DFT results

[BLYP] hexagonal RbTlSc2S4 (P-6m2) (remark: doubtful: it includes the strain energy of another functional's geometry): formation energy = -1.71 eV/atom